Computed values

Formula, System, Method, DFT-PBEsol per-axis ⟨u²⟩^(1/2) of Cu at T = 298 K [Å]
thiospinel CuZr₂S₄, element: Cu, "PBEsol, harmonic", 0.100